First-principles data

Within GFN1-xTB (tight binding), As2 B4 P1 Sb1 (R3m) (remark: without LO-TO splitting) is found to have an ω_max(Γ) of 769 cm^-1.